gas-phase reaction SiF(CH3)3 → C2H6 + SiFCH3
functional: PBE0-D3(BJ)
remark: not checked against measurements
reaction enthalpy at 298 K: 260.3 kJ/mol
reaction entropy at 298 K and 1 bar: 160 J/(mol K)

near-interface V_As at the cation-terminated In0.5Ga0.5As(001)/Al2O3 interface, 1.9 Å into the In0.5Ga0.5As from interface 2, the lower cation-terminated (001) face of In0.5Ga0.5As against Al2O3, at a site bonded to 2 Ga + 2 In
functional: r2SCAN meta-GGA
remark: one site in one model; the defect moves or rebonds away from this site; includes a wider rearrangement of the stack; the same calculation in HSE06 missed its lab check
effective correlation energy U (charge -2): -0.82 eV

non-crystalline In–Ga–Zn oxide with [In]:[Ga]:[Zn] = 5:1:6, Zn atom (bonded to 4 O at 1.92 to 2.03 Å), defect-free, quenched sample 4
functional: r2SCAN meta-GGA
remark: such values missed their lab check; a learned potential made the glass
quadrupole coupling C_Q of ⁶⁷Zn: 15.9 MHz
field-gradient asymmetry η: 0.46

*SiBrCl3 → *SiCl3 + *Br on Mo3Si(110) (Si-terminated)
functional: rev-vdW-DF2
remark: this method missed its lab check; an adsorbed state has a lower form, perhaps behind a barrier; DFT didn't follow the whole path
activation barrier from the adsorbed reactant: 0.17 eV

cubic Sc2O3 [Ia-3], Mg on Sc's site next to N on O's site, charge +2, C1 symmetry
functional: HSE06 at r2SCAN's lattice
bond length N-O (at the defect): 1.251 Å
mean distance from Mg to 4 O neighbours (for the defect's Mg): 2.011 Å

wurtzite ZnO [P63mc], Fe on Zn's site, charge +1, spin 5/2, about C3v symmetry, nucleus: O with 4 Zn at 1.96 to 2.00 Å, 3.21 Å from the atom with the most spin
functional: PBEsol on HSE06 geometries
isotropic ¹⁷O hyperfine coupling a: 0.27 MHz
axial ¹⁷O hyperfine coupling b (A∥ = a + 2b): -0.23 MHz
quadrupole coupling eQVzz/h of ¹⁷O: 0.26 MHz
net spin on the atom (in its Voronoi cell): 0.001 electrons

the aqueous equilibrium [Zr(OH)4(H2O)2] + C2H2O4 ⇌ [Zr(C2O4)(OH)2(H2O)3] + H2O, ligand, in any protonation state: oxalate
functional: r2SCAN-D4/SMD//B3LYP-D4 with 12 explicit outer waters
remark: not checked against measurements, and ωB97M-V/SMD's mean absolute error on binding constants is 1.8 log units
log10 of the equilibrium constant at 25 °C: 13.7

gas-phase dissociative ionization e⁻ + Ta(OEt)2 → Ta(OEt)⁺ + OEt + 2 e⁻
functional: PBE0-D3(BJ)//ωB97X-D3(BJ)
remark: not checked against measurements; a ground state's spin is unsure; a structure keeps a stray imaginary mode
thermochemical threshold energy at 0 K: 11.46 eV

dissociative electron attachment to gas-phase Nb(OH)4 producing Nb(OH)3⁻ and OH
functional: B2GP-PLYP-D3(BJ)//ωB97X-D3(BJ)
remark: not checked against measurements; spin-contaminated
thermochemical threshold energy at 0 K: 4.22 eV

elementary step *SiHF → *SiH + *F on the Si/Ti-terminated (131) facet of TiSi2 (C54 structure, a < b < c)
functional: rev-vdW-DF2
remark: not checked against measurements
reaction energy (each species adsorbed separately): -0.67 eV

pristine RuAl(110), C atom (bonded to H, C and 2 Co) of intact adsorbed dicobalt hexacarbonyl tert-butylacetylene, coverage 1.00 per nm²
functional: PBEsol ΔSCF on r2SCAN+rVV10 geometries
remark: its lab check passed, but had no case like this; at best metastable, as a reacted form is lower
core-level C 1s binding energy (from the Fermi level, calibrated to one measured line): 283.67 eV

fluorine-terminated m-HfO2(-111) with a F surface density of 18.3 nm⁻², reaction Hf(HCOO)4* → Hf vacancy + Hf(HCOO)4(g) at a top Hf atom (originally bonded to already come out onto the surface, 6.3 Å from its site, and has 6 F), in a rebuilt form of the surface, 1.31 nm² cell
functional: rev-vdW-DF2//r2SCAN+rVV10
remark: not checked against measurements; the surface has many rebuilt forms, and lower ones may exist; the surface is metastable, as it has a lower form
desorption energy of the etch product: 3.69 eV